revPBE predicts that TaRuSe4 (space group P21/c, monoclinic) has an average DOS within approximately ±0.4 eV of the Fermi level of 0.595 states/eV per atom.